First-principles data

Compound; Space group; Case; Method; Remark; Result
Mg3AsBi; Pmm2; -; GGA-PBE; -; "electronic density of states near the Fermi level (within about 0.4 eV) 0.084 states/eV per atom; highest Γ-point phonon frequency of the simulation cell 297.9 cm^-1"
GeSi9C2; P1; neutral C vacancy (site 1 of 2), 24-atom cell; rev-vdW-DF2; -; electronic density of states near the Fermi level (within about 0.4 eV) 0.147 states/eV per atom
InGa3Te4; P3m1; Pb atom occupying an In lattice site, 1 in 4; rev-vdW-DF2; -; electronic density of states near the Fermi level (within about 0.4 eV) 0.101 states/eV per atom
L12 TiNi3; Pm-3m; -; GGA-PBE; doubtful; electronic density of states near the Fermi level (within about 0.4 eV) 0.315 states/eV per atom